Within r2SCAN+rVV10//rev-vdW-DF2, CH3NC(CH3)N adsorbed on Cu(111) (remark: the same calculation in rev-vdW-DF2 missed its lab check) is found to have a formation energy E_f with respect to gaseous CH4, NH3 and H2 of 3.77 eV.

Sc-substituted wurtzite AlN (8.33% cation-site substitution) (film orientation (0001), biaxial strain +1%, one Al44Sc4N48 SQS, switching path: uniform, via layered hexagonal) was studied in DFT-PBEsol, where its half of the polarisation reversal 2P_s along the c-axis equals 122.8 μC cm⁻².

Within DFT-r2SCAN, a Zn atom (bonded to 4 O; 3.83 Å from the defect) at an O vacancy holding one H (charge +1; as H on metal; the missing O was bonded to 1 In, 1 Ga and 2 Zn; nearest metals Ga at 1.7 Å, Zn at 2.1 Å, Zn at 2.3 Å, In at 2.8 Å and Ga at 3.5 Å) in a-InGaZnO (In:Ga:Zn = 1:3:2) (remark: not checked against measurements; a learned potential made the glass; without the cell's charged background, about 0.2 eV higher per unit of positive charge; with the core hole its sign may differ) is found to have an initial-state contribution to the Zn 1s binding energy shift from the average over Zn atoms in the defect-free film of 0.01 eV and an initial-state ΔBE(Zn 1s) vs. the same atom without the defect of 0.24 eV.

Within rev-vdW-DF2, the band of the O-H stretch of OH bonded to Si (the lower in wavenumber of 2 such; one mode per cell) at the reacting site after the step O-H* + SiH2I2 → O-SiH2I* + HI on low-cristobalite SiO2(101) (single-silanol coverage: 4.9 nm⁻²) (cell area 1.6 nm²) (remark: the product may have lower forms) is found to have a mean bond distance of the stretching bonds of 0.979 angstrom.